At the r2SCAN+rVV10 with HSE06 band edges level, an Au (100) (Fm-3m)/TlF3 (010) (Pnma) Schottky contact (remark: this method failed a lab check: a barrier's change between two metals on one substrate) shows a φBn of -0.578 eV and a φBp of 3.82 eV.

At the r2SCAN+rVV10 with HSE06 band edges level, Fm-3m BaF2(111) on R-3m AgScO2(01-12), fit 2 shows a VBO (film − the substrate) of -3.63 eV and a CBO (film − the substrate) of 1.68 eV.

According to G0W0 with the Bethe-Salpeter equation (from r2SCAN), tristrontium aluminate (I4/mmm) has a lowest direct exciton energy (G0W0+BSE) of 3.93 eV and a calculated electron–hole binding energy counted in the optical gap E_opt of 0.81 eV.

According to r2SCAN+rVV10, CaZrO3 (100) (Pnma) with an IrO2 (100) (P4_2/mnm) overlayer has a minimum distance across the interface d_min of 1.96 angstrom and a dipole-induced potential shift at the interface of 2.14 eV.

According to r2SCAN+rVV10 with HSE06 band edges, a BN (100) (F-43m)/GeAsSe (001) (Pnna) heterostructure has a VBO (film − the substrate) of 0.660 eV and a CBO (film − the substrate) of 4.18 eV.

According to r2SCAN+rVV10 with HSE06 band edges, F-43m CuBr(110) on F-43m AlAs(110) has a VBO (film − the substrate) of -0.350 eV and a CBO (film − the substrate) of -0.143 eV.

At the r2SCAN+rVV10 level, PbTiO3 (100) (P4mm) with a SrSnO3 (010) (Pnma) overlayer shows a work of separation (WoS) of 2.95 J/m², a minimum distance across the interface d_min of 1.93 angstrom and a dipole-induced potential shift at the interface of -2.21 eV.

At the r2SCAN+rVV10 with HSE06 band edges level, a GaSb (110) (F-43m)/LaOS (201) (Cmce) heterostructure shows a VBO (film − the substrate) of 1.39 eV and a CBO (film − the substrate) of -0.508 eV.

According to r2SCAN+rVV10, GdAlO3 (001) (Pnma) with a NdGaO3 (100) (Pnma) overlayer has a work of separation (WoS) of 3.60 J/m², a minimum distance across the interface d_min of 1.89 angstrom and a dipole-induced potential shift at the interface of 0.660 eV.

According to r2SCAN+rVV10 with HSE06 band edges, P63/mmc Ti(10-10) on I4/mmm Ca4Bi2O(001) (remark: this method failed a lab check: a barrier's change between two metals on one substrate) has a φBn of 0.460 eV and a φBp of 0.463 eV.

According to r2SCAN+rVV10, LaAlO3 (110) (Pm-3m) with a SnO2 (110) (P4_2/mnm) overlayer, coincidence cell 2 has a work of separation (WoS) of 1.30 J/m², a minimum distance across the interface d_min of 1.87 angstrom and a dipole-induced potential shift at the interface of 2.10 eV.

According to r2SCAN+rVV10, Ni (110) (Fm-3m) with a CrO2 (110) (P4_2/mnm) overlayer, coincidence cell 2 has a work of separation (WoS) of 2.47 J/m², a minimum distance across the interface d_min of 1.79 angstrom and a contact potential difference Φ(film) − Φ(substrate) of 1.71 eV.